DFT results

wurtzite aluminium nitride (P6_3mc), S-for-N substitution paired with a Zr-for-Al substitution, charge +1, spin 1/2, about Cs symmetry, nucleus: N with 4 Al at 1.96 to 1.98 Å and 1 Zr at 2.42 Å, 2.42 Å from the atom with the most spin | r2SCAN on HSE06 geometries (remark: in a test radical the isotropic part was over 25% off the all-electron value) | a_iso(¹⁴N): 0.39 MHz | ¹⁴N anisotropic hyperfine constant b (A∥ = a + 2b): 1.11 MHz